We ran PBEsol on the tetragonal polymorph of HfO₂ (P42/nmc) with 6.25% of its cation sites taken by Al and 6.25% by Ta (epitaxially strained to the (001) plane of the polar phase at +2% biaxial strain, in its own lowest-energy orientation, single Hf₂₈Al₂Ta₂O₆₄ SQS) (remark: the same calculation in r2SCAN+rVV10 missed its lab check; the tetragonal cell is distorted, and is tetragonal only on average) and found that its E_rel (reference: monoclinic film) is 101.5 meV per formula unit.